First-principles data

3C-silicon carbide in F-43m, #216, substitutional titanium on the carbon site, q = +2, Ti relaxed into a vacancy–Ti_i-like complex, phonon–electron scattering omitted, n_def = 1 × 10^20 cm^-3
functional: HSE06 (partly with r2SCAN force constants) + T-matrix and Boltzmann transport
remark: the same calculation in r2SCAN missed its lab check on dopants that give free carriers; the defect's scattering is probably a little low; from a small supercell, whose images affect the defect strongly
⟨τ_ph-def⁻¹⟩ at 2 THz (IFC perturbation only): 0.40 ns⁻¹
⟨τ_ph-def⁻¹⟩ at 3 THz (IFC perturbation only): 2.5 ns⁻¹
⟨τ_ph-def⁻¹⟩ at 4 THz (IFC perturbation only): 11 ns⁻¹
⟨τ_ph-def⁻¹⟩ at 6 THz (IFC perturbation only): 180 ns⁻¹
⟨τ_ph-def⁻¹⟩ at 8 THz (IFC perturbation only): 230 ns⁻¹
⟨τ_ph-def⁻¹⟩ at 12 THz (IFC perturbation only): 210 ns⁻¹

monoclinic gallium oxide, substitutional tantalum on the gallium site, q = +2 defects on Ga(oct) sites at 1E20/cm³, excl. free-carrier scattering
functional: r2SCAN + T-matrix and Boltzmann transport
remark: this method missed its lab check on dopants that give free carriers; the defect's scattering is probably a little low
⟨τ_ph-def⁻¹⟩ at 1.5 THz (IFC perturbation only): 2.8 ns⁻¹
⟨τ_ph-def⁻¹⟩ at 2 THz (IFC perturbation only): 13 ns⁻¹
⟨τ_ph-def⁻¹⟩ at 3 THz (IFC perturbation only): 110 ns⁻¹
⟨τ_ph-def⁻¹⟩ at 4 THz (IFC perturbation only): 93 ns⁻¹
⟨τ_ph-def⁻¹⟩ at 6 THz (IFC perturbation only): 72 ns⁻¹

silicon, substitutional iridium, charge state q = 0, spin S = 1/2, defect density 1×10²⁰ cm⁻³
functional: PBEsol (partly with r2SCAN force constants) + T-matrix and Boltzmann transport
remark: the same calculation in r2SCAN missed its lab check; leaves out scattering by the defect's spin or reorientation; rough, as its electronic state depends on the k-points
⟨τ_ph-def⁻¹⟩ at 1 THz (IFC perturbation only): 1.2 ns⁻¹
⟨τ_ph-def⁻¹⟩ at 1.5 THz (IFC perturbation only): 9.6 ns⁻¹
⟨τ_ph-def⁻¹⟩ at 2 THz (IFC perturbation only): 78 ns⁻¹
⟨τ_ph-def⁻¹⟩ at 3 THz (IFC perturbation only): 110 ns⁻¹
⟨τ_ph-def⁻¹⟩ at 4 THz (IFC perturbation only): 89 ns⁻¹
⟨τ_ph-def⁻¹⟩ at 6 THz (IFC perturbation only): 84 ns⁻¹

carbon in Fd-3m, #227, lithium at an interstitial site, [defect] = 1×10²⁰ cm⁻³, q = +1, ignoring scattering from mobile carriers
functional: PBEsol (partly with r2SCAN force constants) + T-matrix and Boltzmann transport
remark: the same calculation in r2SCAN missed its lab check on dopants that give free carriers; from a small supercell, whose images affect the defect strongly
⟨τ_ph-def⁻¹⟩ at 4 THz (IFC perturbation only): 0.036 ns⁻¹
⟨τ_ph-def⁻¹⟩ at 6 THz (IFC perturbation only): 0.19 ns⁻¹
⟨τ_ph-def⁻¹⟩ at 8 THz (IFC perturbation only): 0.63 ns⁻¹
⟨τ_ph-def⁻¹⟩ at 12 THz (IFC perturbation only): 3.4 ns⁻¹
⟨τ_ph-def⁻¹⟩ at 16 THz (IFC perturbation only): 13 ns⁻¹
⟨τ_ph-def⁻¹⟩ at 24 THz (IFC perturbation only): 50 ns⁻¹

cubic BAs in F-43m, Ge on As's site, charge -1, no free-carrier scattering, 1e20 defects/cm³
functional: PBEsol (partly with r2SCAN force constants) + T-matrix and Boltzmann transport
remark: the same calculation in r2SCAN missed its lab check on dopants that give free carriers; the change in the bonds probably reaches beyond the atoms calculated
⟨τ_ph-def⁻¹⟩ at 1.5 THz (IFC perturbation only): 0.0043 ns⁻¹
⟨τ_ph-def⁻¹⟩ at 2 THz (IFC perturbation only): 0.014 ns⁻¹
⟨τ_ph-def⁻¹⟩ at 3 THz (IFC perturbation only): 0.12 ns⁻¹
⟨τ_ph-def⁻¹⟩ at 4 THz (IFC perturbation only): 1.9 ns⁻¹
⟨τ_ph-def⁻¹⟩ at 6 THz (IFC perturbation only): 5.1 ns⁻¹
⟨τ_ph-def⁻¹⟩ at 8 THz (IFC perturbation only): 4.4 ns⁻¹

wurtzite GaN in P63mc, Mg on Ga's site, charge -1, no free-carrier scattering, 1e20 defects/cm³
functional: PBEsol (partly with r2SCAN force constants) + T-matrix and Boltzmann transport
remark: the same calculation in r2SCAN missed its lab check on dopants that give free carriers; the defect's scattering is probably a little low
⟨τ_ph-def⁻¹⟩ at 1 THz (IFC perturbation only): 0.023 ns⁻¹
⟨τ_ph-def⁻¹⟩ at 1.5 THz (IFC perturbation only): 0.11 ns⁻¹
⟨τ_ph-def⁻¹⟩ at 2 THz (IFC perturbation only): 0.36 ns⁻¹
⟨τ_ph-def⁻¹⟩ at 3 THz (IFC perturbation only): 2.3 ns⁻¹
⟨τ_ph-def⁻¹⟩ at 4 THz (IFC perturbation only): 17 ns⁻¹
⟨τ_ph-def⁻¹⟩ at 6 THz (IFC perturbation only): 14 ns⁻¹

wurtzite ZnO in P63mc, Bi on Zn's site, charge +1, no free-carrier scattering, 1e20 defects/cm³
functional: PBEsol (partly with r2SCAN force constants) + T-matrix and Boltzmann transport
remark: the same calculation in r2SCAN missed its lab check on dopants that give free carriers; the defect's scattering is probably a little low
⟨τ_ph-def⁻¹⟩ at 1.5 THz (IFC perturbation only): 26 ns⁻¹
⟨τ_ph-def⁻¹⟩ at 2 THz (IFC perturbation only): 120 ns⁻¹
⟨τ_ph-def⁻¹⟩ at 3 THz (IFC perturbation only): 48 ns⁻¹
⟨τ_ph-def⁻¹⟩ at 4 THz (IFC perturbation only): 29 ns⁻¹

indium phosphide, substitutional tin on the indium site, [defect] = 1×10²⁰ cm⁻³, q = +1, ignoring scattering from mobile carriers
functional: r2SCAN + T-matrix and Boltzmann transport
remark: this method missed its lab check on dopants that give free carriers; the defect's scattering is probably a little low
⟨τ_ph-def⁻¹⟩ at 0.5 THz (IFC perturbation only): 0.0037 ns⁻¹
⟨τ_ph-def⁻¹⟩ at 1 THz (IFC perturbation only): 0.078 ns⁻¹
⟨τ_ph-def⁻¹⟩ at 1.5 THz (IFC perturbation only): 1.3 ns⁻¹
⟨τ_ph-def⁻¹⟩ at 2 THz (IFC perturbation only): 14 ns⁻¹
⟨τ_ph-def⁻¹⟩ at 3 THz (IFC perturbation only): 30 ns⁻¹